## Si<sub>2</sub>H<sub>6</sub>* dissociation to 2 SiH<sub>3</sub>* on Mo(110) pre-covered with 7.1 F atoms/nm², slab area 1.12 × 10⁻¹⁴ cm² per cell
RPBE//rev-vdW-DF2 results
remark: the layer rearranges into a higher form than its reference, and a lower one may exist; no saddle, and the path may rise further; the top lies below the separated reactants or products
barrier along the proposed path, relative to the gas-phase reactant: -1.83 eV

## Si<sub>3</sub>H<sub>8</sub>* splitting into SiH<sub>3</sub>SiH<sub>2</sub>* and SiH<sub>3</sub>* on the (112) facet of tetragonal WSi<sub>2</sub>, Si-terminated, with 9.6 CO per nm² preadsorbed, slab area 1.24 × 10⁻¹⁴ cm² per cell
rev-vdW-DF2 results
remark: this method missed its lab check on clean surfaces' barriers; the layer has a lower arrangement that the search missed; the surface itself rearranges; counts from the reactant's rearranged layer; the search may have missed a lower arrangement of the layer; may include a further rebuilding of the surface; the layer is metastable; a lower path may have been missed; no saddle, and the path may rise further
barrier along the proposed path, relative to the gas-phase reactant: 2.37 eV

## scission of surface-bound RhCl(PF3)2 into surface-bound RhCl(PF3) and PF3 on Rh(111) predosed with Zn to 15.9 atoms/nm², 1.57 nm² cell
optB88-vdW//rev-vdW-DF2 results
remark: the same calculation in rev-vdW-DF2 missed its lab check on clean surfaces' barriers; no saddle was found on the path
barrier along the proposed path, relative to the gas-phase reactant: -1.54 eV
coverage-induced shift of the proposed path's energy maximum (vs. clean surface, gas-phase reference): 1.73 eV

## the reaction MoI4* → MoI3* + I* on Si-terminated tetragonal MoSi2(112) precovered with 8.1 Cl per nm², 1.24 nm² cell
RPBE//rev-vdW-DF2 results
remark: the layer has a lower arrangement that the search missed; the surface itself rearranges; the layer rearranges into a higher form than its reference, and a lower one may exist; may include a further rebuilding of the surface; no saddle, and the path may rise further
barrier along the proposed path, relative to the gas-phase reactant: 3.34 eV

## reaction RhCl(CO)2* → RhCl(CO)* + CO* on Si-terminated MnP-type RhSi(011) (axes b < a < c) precovered with 7.6 CH3 per nm², slab area 1.58 × 10⁻¹⁴ cm² per cell
rev-vdW-DF2 results
remark: this method missed its lab check on clean surfaces' barriers; the layer rearranges into a higher form than its reference, and a lower one may exist; the search may have missed a lower arrangement of the layer; the barrier may be far too high, as the top wasn't joined to the reactant; no saddle, as the path falls straight to the products
barrier along the proposed path, relative to the gas-phase reactant: -1.49 eV

## dissociation step Al(CH<sub>3</sub>)<sub>2</sub>Cl(ad) → Al(CH<sub>3</sub>)Cl(ad) + CH<sub>3</sub>(ad) on Al/Rh-terminated RhAl(110) precovered with 15.8 × 10¹⁴ Rh atoms/cm², slab area 1.01 × 10⁻¹⁴ cm² per cell
rev-vdW-DF2 results
remark: this method missed its lab check on clean surfaces' barriers; no saddle, as the path falls straight to the products; the top lies below the separated reactants or products
barrier along the proposed path, relative to the gas-phase reactant: -2.49 eV

## dissociation of adsorbed Co(CH<sub>2</sub>CHCH<sub>2</sub>)(CO)<sub>3</sub> into adsorbed Co(CH<sub>2</sub>CHCH<sub>2</sub>)(CO)<sub>2</sub> and CO on mixed Co/Si-terminated CoSi(100) precovered with 20.5 cobalt atoms per nm², slab area 1.56 × 10⁻¹⁴ cm² per cell
RPBE//rev-vdW-DF2 results
remark: may include the slab's own magnetism; the barrier may be far too high, as the top wasn't joined to the reactant; no saddle, as the path falls straight to the products
barrier along the proposed path, relative to the gas-phase reactant: -1.20 eV

## the reaction SiH2Cl2* → SiH2Cl* + Cl* on Si-terminated TaSi2(10-12) precovered with 7.9 CH3 per nm², 1.53 nm² cell
RPBE//rev-vdW-DF2 results
remark: the layer has a lower arrangement that the search missed; the surface itself rearranges; the layer rearranges into a higher form than its reference, and a lower one may exist; the barrier may be far too high, as the top wasn't joined to the reactant; no saddle, as the path falls straight to the products; further bonds break past the saddle
barrier along the proposed path, relative to the gas-phase reactant: 3.50 eV